Computed values

Crystal & Space group & Case & Method & CBM depth below vacuum [eV] \\
\hline
LiH (lithium hydride) & #225 & (110) face, 9.8 Å slab & rSCAN & 1.1 \\